DFT results

crystal; symmetry; system; functional; remark; result
electron-impact ion-pair formation from gas-phase InCl₂(NiPr₂) yielding InCl₂⁻ and rearranged NiPr₂⁺; -; -; ωB97M-V//ωB97X-D3(BJ); not checked against measurements; thermochemical onset at 0 K 3.74 eV
fluorinated anatase TiO₂(101) surface bearing 10.3 F per nm²; -; reaction Ti(NMe2)2* + F* + Ga(NMe2)3(g) → Ti(NMe2)3* + GaF(NMe2)2(g) at a top Ti atom (originally bonded to 4 O and 2 F), A = 1.16 nm² per surface cell; r2SCAN+rVV10; "not checked against measurements; a state may be metastable"; ligand uptake energy (negative = exothermic) 1.21 eV
non-crystalline In–Ga–Zn oxide with [In]:[Ga]:[Zn] = 2:3:1; -; O atom (bonded to 1 In and 2 Ga at 1.82 to 2.36 Å), quenched, defect-free, sample ID 3; r2SCAN; "such values missed their lab check; a learned potential made the glass"; "nuclear quadrupole coupling constant C_Q of ¹⁷O 4.40 MHz; EFG asymmetry parameter η 0.35"
polar orthorhombic (Pca21) ZrO₂ with Y on 6.25% of the cation sites and V on 6.25% of the cation sites; -; stress-free, one Zr₂₈Y₂V₂O₆₄ SQS, homogeneous ferroelectric reversal along the tetragonal-mediated path; r2SCAN+rVV10; -; "average relative displacement of anions and cations on polarization reversal 0.447 Å; Z* of an anion averaged over its travel -1.92 e"
amorphous InGaO_x (In/Ga = 3/1); -; "O atom (bonded to 4 In; 2.84 Å from the defect) at interstitial H (charge -1; as a hydroxyl; nearest metals Ga at 2.4 Å, In at 2.6 Å, In at 2.7 Å, In at 2.8 Å and In at 2.9 Å)"; LAK on r2SCAN geometries; "such values missed their lab check; a learned potential made the glass; metals trap two of the electrons, and in HSE06 such forms are almost never as stable as charge +1; includes a lasting rearrangement of the glass"; nuclear quadrupole coupling constant C_Q of ¹⁷O 3.27 MHz
non-crystalline In–Ga–Zn oxide with [In]:[Ga]:[Zn] = 10:1:1; -; "In atom (bonded to 5 O; 3.82 Å from the defect) at an O vacancy holding one H (charge +1; as H on metal; the missing O was bonded to 2 In and 1 Ga; nearest metals Ga at 2.0 Å, In at 2.3 Å, In at 2.7 Å, Zn at 3.7 Å and Ga at 3.8 Å)"; HSE06 on r2SCAN geometries; "such values missed their lab check, which had only other elements; a learned potential made the glass"; quadrupole coupling constant C_Q of ¹¹⁵In 249 MHz
Mn at the coincidence interface of Cu(111) with two sheets of 2H-MoS2; -; substituting on the most compressed Cu site, one solute atom per 1.04 nm², matched at 19:12 surface cells, rotated by 6.6°, MoS2 strained by -0.2% and -0.2%; r2SCAN+rVV10; "not checked against measurements; an idealized interface, with no sites tried inside the MoS2"; impurity segregation energy with respect to the substitutional position in bulk Cu (negative = attractive) 0.06 eV
ferroelectric orthorhombic hafnia; -; yttrium on the hafnium site neighboring lanthanum on the hafnium site, charge -1, spin 1/2, about C1 symmetry, nucleus: Hf with 7 O at 2.03 to 2.27 Å, 2.06 Å from the atom with the most spin; HSE06; "this charge is never the stable one; the electron may be partly the host's own"; "spin-up minus spin-down electron count in the atom's Voronoi cell -0.015 electrons; atomic s spin population ρ_s (PAW sphere) -0.001 electrons; PAW-sphere p spin population of the atom -0.001 electrons; integrated d spin density inside the atomic PAW sphere -0.015 electrons"
the gas-phase ligand exchange TiH3Cl + SiH4 → TiH4 + SiH3Cl; -; -; ωB97X-D3(BJ); -; "length of the new titanium–hydrogen bond in the first reaction product 1.69 Å; Mayer bond order between the newly bonded Ti and H atoms in the first product 0.97; charge on Ti in the first product from Hirshfeld population analysis 0.57 e; d(Si–Cl) of the new bond in the second product 2.05 Å; Mayer bond order between the newly bonded Si and Cl atoms in the second product 1.13; Si Hirshfeld charge (product 2) 0.34 e"
4H-silicon carbide; -; phosphorus on the silicon site neighboring chlorine on the carbon site, 4H polytype, charge +2, on the C site with 4 Si at 1.89 Å and the Si site with 4 C at 1.89 to 1.90 Å, atom: C with 1 P at 1.80 Å and 3 Si at 1.91 to 1.92 Å, 1.8 Å from the defect; r2SCAN ΔSCF; such values missed their lab check; "C 1s XPS chemical shift vs. the equivalent site in the defect-free crystal 1.36 eV; C 1s core-level shift with respect to the site-averaged pristine bulk value 1.34 eV; initial-state component of the carbon 1s XPS chemical shift, referenced to the same crystallographic site in the defect-free host 1.49 eV; final-state relaxation contribution to the C 1s BE shift from the perfect-lattice value at the same site -0.13 eV"
α-germanium; -; hydrogen interstitial defect, at the measured lattice, charge 0, spin 1/2, about D3d symmetry, nucleus: Ge with 4 Ge at 2.45 Å, 6.95 Å from the atom with the most spin, mean of 6 alike; DD-PBE0 on HSE06 geometries; "this charge is never the stable one; probably depends on the cell's size; the isotropic part lacks core polarization"; "a_iso(⁷³Ge) -5.96 MHz; b(⁷³Ge) (hyperfine tensor with A∥ = a + 2b) -0.04 MHz"
MoSi₂ (molybdenum disilicide); I4/mmm; oxygen diffusing interstitially, direction of minimum diffusion coefficient: [001]; r2SCAN+rVV10 + harmonic transition-state theory on rescaled r2SCAN geometries and vibrations; not checked against measurements; "base-10 logarithm of the diffusivity D (m²/s) at 100 °C -18.3; base-10 logarithm of the diffusivity D (m²/s) at 400 °C -12.9; base-10 logarithm of the diffusivity D (m²/s) at 800 °C -10.4; diffusion E_a (local Arrhenius slope, 400 °C) 0.89 eV; log10 of the diffusion pre-exponential factor D_0 (m²/s) at 400 °C -6.2"
*CH₃CHCHC(CH₃)O → *CH₃CCHC(CH₃)O + *H on Ni₂Al₃(101̄1) (Al-terminated); -; -; r2SCAN+rVV10//rev-vdW-DF2; not checked against measurements; reaction energy at infinite separation of the adsorbed species 0.41 eV
interstitial O atom near the interface of a SiO₂ layer on Si(111); -; 0.7 Å into the Si from interface 2, bonded to 2 Si at charge 0, bonded to 2 Si at charge -2; HSE06; "one site in one model; its rebonding leaves an atom further out short of a bond; the defect moves or rebonds away from this site; its depth differs with its charge; this method missed its lab check"; defect effective U parameter centered on charge state -1 -1.88 eV
the reaction I2* → 2 I* on Al-terminated D023-ZrAl3(110); -; -; r2SCAN+rVV10//rev-vdW-DF2; "the same calculation in rev-vdW-DF2 missed its lab check; no saddle was found on the path"; "E_max(proposed path) − E(adsorbed reactant) 0.01 eV; apparent activation energy along the proposed path, relative to the reactant in the gas phase -1.58 eV"
substrate-free ZrO₂ film 6 cation layers thick, cut parallel to the (1̄11) plane of the monoclinic P21/c crystal; -; clean surfaces, 2 In substituting for Zr and 1 O vacancy per 44 Å² cell, dopants in the central layers; one-shot HSE06 on r2SCAN+rVV10 orbitals and geometries; "not checked against measurements; the k-mesh can miss a band edge"; "ionization potential (IP) at the face with the higher vacuum level 7.59 eV; E_vac − E_VBM at the surface with the lower E_vac 7.47 eV; E_vac − E_CBM at the surface with the higher vacuum level 3.13 eV; lower-vacuum-level-side electron affinity 3.01 eV; calculated electronic band gap (counting any surface states) 4.46 eV"